Calculated properties

crystal, space group, case, theory, remark, result
cubic SrFeO₃, -, "S(O) center, site fraction 1/24", DFT (r2SCAN), -, mean distance from the doped site to its 2 nearest neighbours 2.145 Å; change in volume per atom 3.635 %
cinnabar-type HgO, -, "Ta(Hg) center, dopant: Ta, 8.33%", r2SCAN+rVV10, -, mean distance from the doped site to its 2 nearest neighbours 1.855 Å; change in volume per atom 5.604 %
Ba₂RuFeO₆, "Fm-3m, cubic", "S(O) center, site fraction 1/24", DFT (PBEsol), not the ground state; doubtful, mean distance from the doped site to its 2 nearest neighbours 2.214 Å; change in volume per atom 3.435 %
Ca2Ga2O5, Ima2, "Br substituting for O (6-fold site), 1 in 20", DFT (r2SCAN), doubtful: a label or description may not fit the structure that was computed, mean distance from the doped site to its 2 nearest neighbours 2.637 Å
BaN₆, "P2₁/m, monoclinic", "As(N) center (site 5 of 6), site fraction 1/48", hybrid DFT (HSE06), doubtful: two programs disagree under PBEsol, mean distance from the doped site to its 2 nearest neighbours 1.626 Å
Ca₃InO, "Pm-3m, cubic", "Na(Ca) center, dopant: Na, 4.17%", DFT (r2SCAN), "doubtful: the k-mesh, or the interpolation on it, may be too coarse", mean distance from the doped site to its 2 nearest neighbours 2.552 Å
double perovskite Sr₂AlTaO₆, "Fm-3m, cubic", "Se(O) center, site fraction 1/24", hybrid DFT (HSE06), -, mean distance from the doped site to its 2 nearest neighbours 2.415 Å; change in volume per atom 7.327 %
SbAsS3, Pnma, "Cl substituting for S (2-fold site), 1 in 24", r2SCAN+D3(BJ), -, mean distance from the doped site to its 2 nearest neighbours 2.769 Å; change in volume per atom 3.039 %
moganite (SiO₂), "C2/c, monoclinic", "Br(O) center (site 1 of 3), site fraction 1/24", DFT (r2SCAN), -, mean distance from the doped site to its 2 nearest neighbours 2.575 Å; change in volume per atom 11.79 %
Ba4Ir2O9, P-3m1, "As substituting for O (6-fold site), 1 in 18", DFT (r2SCAN), doubtful: a label or description may not fit the structure that was computed, mean distance from the doped site to its 2 nearest neighbours 2.112 Å
GeSb₃Se₆, "P1, triclinic", "Cl(Se) center (next to 1 Ge and 1 Sb), site fraction 1/18", rVV10, "doubtful: the cells may differ in a second way, such as a distortion that only some of them made, so their differences needn't come from the stated change", mean distance from the doped site to its 2 nearest neighbours 2.869 Å; change in volume per atom -2.946 %
BaTeSe₂, "P4mm, tetragonal", "Bi(Se) center, dopant: Bi, 6.25%", DFT (PBEsol), -, mean distance from the doped site to its 2 nearest neighbours 3.108 Å; change in volume per atom 3.051 %
Sr₂TiCrO₆, "Fm-3m, cubic", "S(O) center, site fraction 1/24", DFT (r2SCAN), -, mean distance from the doped site to its 2 nearest neighbours 2.235 Å; change in volume per atom 4.772 %
K3NaAu2Bi2, Pm, "Zn substituting for Au, 1 in 8", DFT (r2SCAN), doubtful: the result may have an error that comes from the set-up or the analysis, mean distance from the doped site to its 2 nearest neighbours 2.627 Å
FeAg₃F₇, "Cmmm, orthorhombic", "Br(F) center (2-fold site), dopant: Br, 3.57%", DFT (r2SCAN), not the ground state, mean distance from the doped site to its 2 nearest neighbours 2.526 Å; change in volume per atom 3.348 %
SbI₃Cl₈, "P-1, triclinic", "Se(I) center (next to 2 I), dopant: Se, 11.1%", r2SCAN+D3(BJ), -, mean distance from the doped site to its 2 nearest neighbours 2.456 Å; change in volume per atom 1.456 %